Within r2SCANh, of the electrons alone, at long wavelengths, ordered CuIn0.5Ga0.5S2 [I-42m] is found to have a birefringence Δn of 0.048 and a RI of 2.612. ordered Sr0.25Ca0.75O [R-3m] was studied in r2SCAN, of the electrons alone, at long wavelengths, where its birefringence Δn equals 0.001 and its RI equals 1.880. Within r2SCANh, of the electrons alone, at long wavelengths, CaLaMgO6Ta [P21] is found to have a birefringence Δn of 0.039 and a RI of 1.987. Within r2SCAN, of the electrons alone, at long wavelengths, ordered MgTe0.75S0.25 [Pmm2] is found to have a birefringence Δn of 0.003 and a RI of 2.187. Ca4MnSe5 [I-4] was studied in HSE06, on the structure from r2SCAN+rVV10, of the electrons alone, at long wavelengths, where its birefringence Δn equals 0.001 and its RI equals 1.964. Within HSE06, of the electrons alone, at long wavelengths, BaDy2S4 [I41/amd] is found to have a birefringence Δn of 0.052 and a RI of 2.213. Within r2SCANh, of the electrons alone, at long wavelengths, Mg3O6Te [R-3] is found to have a birefringence Δn of 0.012 and a RI of 1.737. Fe2Mo3O12 [Pbcn] was studied in HSE06, on the structure from r2SCAN+U+rVV10, of the electrons alone, at long wavelengths, where its birefringence Δn equals 0.050 and its RI equals 1.918. MgNi4O8 [R-3m] was studied in HSE06, on the structure from r2SCAN+U, of the electrons alone, at long wavelengths, where its birefringence Δn equals 1.106 and its RI equals 2.570. Within r2SCAN, of the electrons alone, at long wavelengths, Cs2S2Te [Cmc21] is found to have a birefringence Δn of 0.427 and a RI of 2.172. Within HSEsol, of the electrons alone, at long wavelengths, ordered CaTe0.8S0.2 [I-4m2] is found to have a birefringence Δn of 0.033 and a RI of 2.078. Within HSE06, on the structure from r2SCAN+U, of the electrons alone, at long wavelengths, double perovskite Ba2NiO6W is found to have a birefringence Δn of 0.000 and a RI of 2.127. CeO8Sr6 [Fm-3m] was studied in HSE06, of the electrons alone, at long wavelengths, where its birefringence Δn equals 0.000 and its RI equals 1.807. Ag2GeS4Sr [I222] was studied in r2SCAN, of the electrons alone, at long wavelengths, where its birefringence Δn equals 0.244 and its RI equals 2.465. CuGaS4Zn2 [I-42m] was studied in r2SCAN, of the electrons alone, at long wavelengths, where its birefringence Δn equals 0.027 and its RI equals 2.509. Within r2SCAN, of the electrons alone, at long wavelengths, Cu2SiSe3 [P31] is found to have a birefringence Δn of 0.129 and a RI of 3.189. Within HSE06, on the structure from r2SCAN+U, of the electrons alone, at long wavelengths, Mn2O(BO3) [P21/c] is found to have a birefringence Δn of 0.195 and a RI of 2.019. Within r2SCAN, of the electrons alone, at long wavelengths, Ag2GeHgS4 [Pc] is found to have a birefringence Δn of 0.071 and a RI of 2.710. CaNaP [P-62m] was studied in r2SCAN0, of the electrons alone, at long wavelengths, where its birefringence Δn equals 0.020 and its RI equals 2.501. Within PBE0, of the electrons alone, at long wavelengths, Ba2Hf7O16 [R-3] is found to have a birefringence Δn of 0.040 and a RI of 2.023. O4SnTi [Cmmm] was studied in r2SCAN, of the electrons alone, at long wavelengths, where its birefringence Δn equals 0.291 and its RI equals 2.289. Within HSEsol, of the electrons alone, at long wavelengths, Be4CdTe5 [I-4] is found to have a birefringence Δn of 0.014 and a RI of 2.656. Nb10O47Sr22 [P1] was studied in r2SCANh, of the electrons alone, at long wavelengths, where its birefringence Δn equals 0.014 and its RI equals 1.881. Li12Nb14O42Zn [P1] was studied in r2SCAN, of the electrons alone, at long wavelengths, where its birefringence Δn equals 0.056 and its RI equals 2.224.